DFT results

At the HSE level, a carbon dopant on an oxygen site adjacent to a hafnium dopant on a zirconium site in monoclinic zirconium dioxide (P2_1/c, no. 14) (charge -1, spin 1/2, on the O site with 4 Zr at a mean 2.21 Å, about C1 symmetry, nucleus: Zr with 6 O at 2.05 to 2.31 Å and 1 C at 2.27 Å, 2.27 Å from the atom with the most spin) (remark: this charge is never the stable one; the isotropic part is numerically unsure by about 3 MHz; the isotropic part lacks core polarization) shows an a_iso(⁹¹Zr) of -88.9 MHz.